{"compound": "β-Si3N4", "space_group": "P63/m", "system": "Au on Si's site, net spin 1 μB at charge 0 and 0 μB at charge -1", "method": "r²SCAN + one-dimensional multiphonon theory with HSE06 coupling", "remark": "the spin is unsure; from an extrapolated curve; near or past the s-wave limit, so it only shows fast capture; depends on where the coupling is taken; such values missed their lab check badly, and real capture can be far faster", "direct MPE hole capture cross section at 300 K (initial charge -1) [cm²]": 1.3e-13}
{"compound": "α-gallium(III) nitride", "system": "Si at the N position, M_tot = 2 μ_B at q = +1, M_tot = 1 μ_B at q = 0", "method": "HISS + one-dimensional multiphonon theory with HSE06 coupling", "remark": "one charge is never the lowest (negative U); the same atoms are lower as another defect; the carrier changes its orbital on the way; from an extrapolated curve; such values missed their lab check badly, and real capture can be far faster", "direct MPE hole capture cross section at 300 K (initial charge 0) [cm²]": 3e-18}